Simulation summary

Compound, Symmetry, System, Theory, Remark, Result
Sr2AuBi, P4/mmm, "neutral Au vacancy (VAu), 32-atom cell, from the pure elements", DFT (r2SCAN), -, E_f 0.7 eV
WMo2Co2, I4mm, -, mBEEF, -, magnetic moment per atom 0.4 μ_B/atom
Ti4TaNb3C8, C2/m, "neutral Ti vacancy (VTi) (site 1 of 2), 48-atom cell, from the pure elements", MACE-MPA-0 (machine-learned potential), -, E_f 6.5 eV
Mg10Zn3Ga3, P-62m, "Sn substituting for Mg (SnMg) (next to 3 Ga, 2 Mg and 3 Zn), 1 in 20", DFT-PBEsol, doubtful, mean density of states in a window of roughly ±0.4 eV centred on EF 0.342 states/eV per atom
UIr2Si2, I4/mmm, "Sr substituting for U (SrU), 1 in 6", DFT (r2SCAN), -, mean density of states in a window of roughly ±0.4 eV centred on EF 0.393 states/eV per atom; spin polarization near the Fermi level 0.82 %; net spin magnetization integrated over the cell 2.485 μB; largest atomic spin magnetic moment 2.335 μB
MgPrNi4, F-43m, "neutral Mg-on-Ni antisite, 24-atom cell", DFT-PBEsol, -, mean density of states in a window of roughly ±0.4 eV centred on EF 1.657 states/eV per atom; spin polarization near the Fermi level 66.69 %; net spin magnetization integrated over the cell 5.897 μB; largest atomic spin magnetic moment 1.679 μB
Pd2PtGe2, Cmc2_1, -, DFT (r2SCAN), -, ΔHf -0.4 eV/atom
Sc2Ta3C4, C2/m, "(001) surface, 6.9 Å film", DFT-PBEsol, -, electron work function 2.6 eV
(10-10) AuZn5 surface, P-62m, 16.5 Å film, r2SCAN+SOC, -, electron work function 3.8 eV
(001) Sc2SiSe surface, Cmcm, 5.6 Å film, r2SCAN+SOC, -, mean density of states in a window of roughly ±0.2 eV centred on EF 0.678 states/eV per atom
ScCo4Au, F-43m, "neutral Sc-on-Au antisite, 24-atom cell", v2-sregTM, -, mean density of states in a window of roughly ±0.4 eV centred on EF 0.909 states/eV per atom; spin polarization near the Fermi level -59.32 %; net spin magnetization integrated over the cell 21.28 μB; largest atomic spin magnetic moment 1.550 μB
CsRb4I5, Immm, "Te substituting for I (site 1 of 3), 1 in 15", hybrid DFT (HSE06), -, calculated max. energy gap near EF 2.616 eV; calculated energy gap between occupied and unoccupied states 1.330 eV; net spin magnetization integrated over the cell 1 μB
InAl4AsSb4, R3m, "(11-20) surface, 6.5 Å film", DFT-PBEsol, -, VBM depth below vacuum 5.0 eV
C14N2H6SeS, P1, -, r2SCAN+D3(BJ), -, ΔHf 0.0 eV/atom
Sr2Zn3Al, P-6m2, -, DFT (r2SCAN), -, mean density of states in a window of roughly ±0.4 eV centred on EF 0.613 states/eV per atom
RhCoPt2, R-3m, -, DFT (r2SCAN), doubtful, volume per atom 14 Å³ per atom
(11-20) PdAu2 surface, R-3m, 8.5 Å film, BEEF-vdW, -, electron work function 5.2 eV
CsK2Br3, Immm, "neutral Cs-on-K antisite defect (CsK), 30-atom cell, from the pure elements", SOGGA11, doubtful: it includes the strain energy of another functional's geometry, E_f 0.6 eV
(100) CaCo2SiP surface, I4mm, 3.8 Å film, DFT-PBEsol, -, mean density of states in a window of roughly ±0.2 eV centred on EF 0.789 states/eV per atom
Co3AgPd2Sb6, R-3, -, hybrid DFT (HSE06), "doubtful: the run may have ended in a false, metastable or unconverged electronic or spin state", mean density of states in a window of roughly ±0.4 eV centred on EF 0.401 states/eV per atom; excess enthalpy over a mechanical mixture of P-3m1 CoPdSb2 and P-3m1 CoAgSb2 8.595 meV per atom
YScAgCu, P4mm, -, DFT-PBEsol, -, bulk modulus B 85 GPa
La3Cu, P4/mmm, "Y substituting for La (YLa) (12-fold site), 1 in 24", vdW-DF3-opt2, -, mean density of states in a window of roughly ±0.4 eV centred on EF 1.259 states/eV per atom
PtN2O2, R-3m, "Au substituting for Pt (AuPt), 1 in 7", r2SCAN+rVV10, -, net spin magnetization integrated over the cell 1 μB; largest atomic spin magnetic moment 0.408 μB
beta-trilithium tantalate, -, "Re substituting for Ta (ReTa), 1 in 4", DFT (LDA), doubtful: it includes the strain energy of another functional's geometry, substitutional energy 6.0 eV
In2Al5P3As4, P1, "neutral P vacancy (VP) (next to 1 Al and 3 In), 42-atom cell", MVS, -, calculated max. energy gap near EF 0.868 eV; calculated energy gap between occupied and unoccupied states 0.000 eV
(100) LaCuCoP2 surface, I-4m2, 3.9 Å film, DFT-PBEsol, -, surface energy 1.3 J/m^2
(110) Sr2Cu surface, I4/mmm, 8.0 Å film, hybrid DFT (HSE06), -, calculated band gap 0.0 eV
copper(II) metasilicate (CuSiO3), Pmma, "Al substituting for Si (AlSi), 25% Al", rVV10, not the ground state, net spin magnetization integrated over the cell 3 μB; largest atomic spin magnetic moment 0.502 μB
V8Mo4Cr, C2/m, -, SevenNet-l3i5 (machine-learned potential), -, volume per atom 14 Å³ per atom
In3GaSe3S, Pm, "sheet, 2 layers", SevenNet-l3i5+D3(BJ) (machine-learned potential), -, cleavage energy 0.3 J/m^2
Mg4Ir2GeSi, P-6m2, "As substituting for Ge, 1 in 4", optPBE-vdW, -, substitutional energy 0.1 eV
CuHgSeBr, Pmma, -, DD-RSH-CAM, -, calculated max. energy gap near EF 2.354 eV; calculated energy gap between occupied and unoccupied states 2.354 eV